Simulation summary

A15 Mo3Ge [Pm-3n] by DFT (r2SCAN) -> phonon-limited resistivity at 300 K along the best direction in r2SCAN, with any correction for spin-orbit coupling 15.12 μΩ cm
AlZr₄N₃ [P6₃/mmc, No. 194] by DFT (r2SCAN) -> redness a* less yellowness b* -12.5
Mg₂GeSiN₄ [I4̄2m, No. 121] by DFT (r2SCAN) -> shear modulus 96 GPa, Young's modulus 246 GPa
Bi₆Zn₂Ru₈O₂₇ [C2, No. 5] by DFT (r2SCAN) -> volume 12.5 Å³/atom
RbTe [P6₃/mmc, No. 194] by DFT (r2SCAN) -> volume 46.4 Å³/atom
TiSiO₃ [C2/m, No. 12] by r²SCAN+U+rVV10 (remark: the magnetic order is undecided) -> net magnetic moment 0.00 μB/atom
Dy₄SnTe₃ [I4/mmm, No. 139] by r²SCAN+rVV10 -> width of the hyperbolic range of photon energy 0.00 eV, chroma C* 1, lightness L* 65, redness a* -1, yellowness b* 1, least plasma energy over polarisations 3.88 eV
Gd2ZnTiO6 [P21/c] by derived from displacements and Berry phases for the dielectric response (r²SCAN) -> lowest polar vibration 100 cm⁻¹
SrCrF₄ [I4/mcm, No. 140] by r²SCAN+U -> density 4.07 g/cm³, energy above competing phases -6 meV/atom; vs observed: SrCrF4 (I-4c2): density = 4.07 g/cm³ (X-ray density, X-ray diffraction)
CoIn [P6/mmm, No. 191] by revTPSS -> formation energy 0.07 eV/atom
Sr₃Ge₂As₄ [P2₁/c, No. 14] by r²SCAN, of the electrons alone, at long wavelengths -> birefringence 0.270, refractive index 3.120
Nb₈Ru [I4/mmm, No. 139] by isotropic Eliashberg theory in PBEsol -> superconducting temperature by isotropic Eliashberg theory 3.0 K